First-principles data

ordered Mo₀.₅W₀.₅SiC₂ [P3m1] | r²SCAN | crystallographic density D_x: 6.941 g cm⁻³ | average nearest-neighbor distance: 1.922 angstrom | a-axis lattice constant: 3.097 angstrom | lattice parameter c: 11.06 angstrom | mean Mo-site bond distance (CN = 4): 2.044 angstrom
Hf₂CdCaO₆ [Imm2] | r2SCAN+D3(BJ)-ATM | average ε_∞: 4.377 | polarization-averaged long-wavelength refractive index: 2.092
Cs₂GeCl₄Br₂ [I4/mmm] | RS-DDH | calculated minimum direct energy gap: 4.471 eV
AlSiS [R3̄m], 1 GPa | r2SCAN+D3(BJ) | cell volume per atom: 20.8 Å3/atom
HfBaSe₃ [P1̄] | PET-MAD-S 1.6 (machine-learned potential) | enthalpy of formation: -1.90 eV atom⁻¹
GaFeIrSc [F4̄3m] | BEEF-vdW | cell volume per atom: 14.7 Å3/atom
AlTiMg₂ [P4/mmm] | HSE | single-crystal elastic constant C13: 41.33 GPa | single-crystal elastic constant C33: 135.9 GPa | single-crystal elastic constant C44: 68.02 GPa | Voigt-Reuss-Hill Poisson ratio ν_VRH: 0.234
Ga₅ZnNb₂ [Cmmm], in the Hf₂ZnGa₅ lattice | PET-MAD-S 1.6 (machine-learned potential) (remark: without LO-TO splitting) | highest Γ-point phonon frequency: 234 1/cm
ordered MgSn₀.₅Ge₀.₅P₂ [I4̄] | rMS-RPBEl (remark: doubtful) | CBM effective mass: 0.20 mₑ
K4OBrI [I4mm] | r²SCAN | ε(0): 7.9
ordered In₀.₂Ga₀.₈Sb [I4̄m2] | HISS | cell volume per atom: 29.5 Å3/atom
wurtzite ZnO [P6₃mc], +1.6% biaxial strain parallel to (112̄0), zero out-of-plane strain | Tersoff (force field) | E_strain: 6.102 meV per atom | mean in-plane stress (negative in compression): 5.059 GPa
GaCu₂Zr [Fm3̄m] | GGA-PBEsol | Debye temperature from elastic constants: 307.4 K
SnNi₆Ta [P4/mmm] | WC (remark: doubtful: it includes the strain energy of another functional's geometry) | enthalpy of formation: -0.27 eV atom⁻¹
LaEuPd6Au4 [Immm] | r²SCAN | cell volume per atom: 19.4 Å3/atom
HgF [I4/mmm], 8 GPa | PET-OMat-S+D3(BJ) (machine-learned potential) (remark: without LO-TO splitting) | highest Γ-point phonon frequency: 313 1/cm
ordered In₀.₅Ga₀.₅S₀.₂₅Se₀.₇₅ [Cm] | rVV10 | enthalpy of formation: -0.54 eV atom⁻¹
AgRb₃Cs₂O₂Te [Pmm2] | r²SCAN | enthalpy of formation: -1.11 eV atom⁻¹
ordered Cd₀.₅Hg₀.₅S [P4̄m2] | CHGNet 0.3.0 (machine-learned potential) (remark: without LO-TO splitting) | highest Γ-point phonon frequency: 269 1/cm
HgCd₅STe₅ [P3m1] | Stillinger-Weber (force field) | bulk modulus B: 45 GPa
CdScY [I4mm] | AM05 | cell volume per atom: 24.6 Å3/atom
AsSeCl [P2₁/m] | DFT-LDA | lowest q = 0 optical phonon frequency ν_opt (minus sign if imaginary): 68.95 1/cm
LuZnGa3 [I4mm], on the lattice of LaZnGa3 | GGA-PBEsol | calculated E_gap: 0.00 eV
ordered In₂.₅Ga₀.₅AsBi₂ [C2] | DFT-LDA | enthalpy of formation: -0.04 eV atom⁻¹